SrPd₄In₆(100) surface [#121], 10.5 Å film / r2SCAN+D3(BJ)-ATM / surface energy: 1.3 J m-2
BaAu2VSe4 [I222], (001) surface, 8.3 Å film / GGA-PBEsol / surface energy: 0.3 J m-2
RuNi₈(101) surface [#139], 12.7 Å film / r2SCAN meta-GGA / surface energy: 2.6 J m-2
V₆Mo(112̄0) surface [#148], 5.6 Å film / HSE06 hybrid DFT (remark: doubtful: it includes the strain energy of another functional's geometry) / surface energy: 3.2 J m-2
Sc₄PtNi₃(112̄0) surface [#166], 6.7 Å film / MACE-MPA-0 (machine-learned potential) / surface energy: 1.2 J m-2
HfPdSi(010) surface [#11], 5.8 Å film / HSE06 hybrid DFT (remark: doubtful: it includes the strain energy of another functional's geometry) / surface energy: 2.4 J m-2
CdHg₂SSe₂(100) surface [#36], 19.2 Å film / BLYP (remark: doubtful: it includes the strain energy of another functional's geometry) / surface energy: 0.0 J m-2
Hf₂NbC₃(001) surface [#139], 20.4 Å film / HSE06 hybrid DFT (remark: doubtful: it includes the strain energy of another functional's geometry) / surface energy: 1.8 J m-2
LaNiCuAl₂(100) surface [#129], 8.4 Å film / rMS-RPBEl (remark: doubtful: it includes the strain energy of another functional's geometry) / surface energy: 1.3 J m-2
Pb₃SnS₄(010) surface [#11], 8.3 Å film / r2SCAN+rVV10 / surface energy: 0.3 J m-2
ordered Sn₀.₅Ge₀.₅Se₂(101) surface [#112], 10.1 Å film / r2SCAN meta-GGA / surface energy: 0.2 J m-2
Sc4Pt2CuZn [R-3m], (11-20) surface, 11.5 Å film / r2SCAN meta-GGA / surface energy: 1.3 J m-2
TiPt₅(100) surface [#65], 7.7 Å film / r2SCAN meta-GGA / surface energy: 2.3 J m-2
ordered In₀.₄Al₀.₆As(010) surface [#8], 8.3 Å film / r2SCAN meta-GGA / surface energy: 0.7 J m-2
YRh2Bi2 [Pmmn], (010) surface, 9.5 Å film / TM (remark: doubtful: it includes the strain energy of another functional's geometry) / surface energy: 1.0 J m-2
CrNi₂(001) surface [#139], 16.0 Å film / MEAM (force field) / surface energy: 1.8 J m-2
Ta₂NbAsP₂(010) surface [#38], 10.0 Å film / HSE06 hybrid DFT (remark: doubtful: it includes the strain energy of another functional's geometry) / surface energy: 2.8 J m-2
Ti₂In(112̄0) surface [#194], 7.0 Å film / HSE06 hybrid DFT (remark: doubtful: it includes the strain energy of another functional's geometry) / surface energy: 1.8 J m-2
HfTi2Sb [Cmcm], (110) surface, 7.6 Å film / HSE06 hybrid DFT (remark: doubtful: it includes the strain energy of another functional's geometry) / surface energy: 2.1 J m-2
Zr2N [I41/amd], (001) surface, 7.1 Å film / MS1 (remark: doubtful: it includes the strain energy of another functional's geometry) / surface energy: 1.7 J m-2
GaB₃N₃P(112̄0) surface [#156], 5.8 Å film / rev-vdW-DF2 (remark: doubtful: it includes the strain energy of another functional's geometry) / surface energy: -0.5 J m-2
AuCu₄(010) surface [#71], 7.1 Å film / EAM (force field) / surface energy: 1.5 J m-2; vs measured: Cu0.8Au0.2 (alloy): mean surface energy 1.16 J/m² (1123 K)
Sr₃Au₂In₇(100) surface [#12], 10.0 Å film / GGA-PBEsol / surface energy: 0.6 J m-2
V₃Mo(110) surface [#225], 4.2 Å film / GGA-PBEsol / surface energy: 2.9 J m-2
YRh₂Sn(100) surface [#139], 6.7 Å film / TM (remark: doubtful: it includes the strain energy of another functional's geometry) / surface energy: 1.6 J m-2
RhPt4Al5 [P4/m], (110) surface, 14.3 Å film / r2SCAN meta-GGA / surface energy: 1.7 J m-2
Sc2ZrZn [P4/mmm], (110) surface, 6.8 Å film / optB88-vdW (remark: doubtful: it includes the strain energy of another functional's geometry) / surface energy: 1.4 J m-2
Rb2MgHF3 [Immm], (100) surface, 8.1 Å film / DFT-LDA (remark: doubtful: it includes the strain energy of another functional's geometry) / surface energy: 0.5 J m-2
AuAg₃(010) surface [#12], 5.7 Å film / GGA-PBEsol / surface energy: 1.2 J m-2
Zr2NiAsP [P63/mmc], (11-20) surface, 5.7 Å film / BEEF-vdW (remark: doubtful: it includes the strain energy of another functional's geometry) / surface energy: 1.8 J m-2
In₃Ga₂P₂Sb₃(112̄0) surface [#160], 8.6 Å film / r2SCAN meta-GGA / surface energy: 0.4 J m-2
Ga₆PAs₅(100) surface [#5], 6.0 Å film / PBEsol+D3(BJ) (remark: doubtful: it includes the strain energy of another functional's geometry) / surface energy: 1.0 J m-2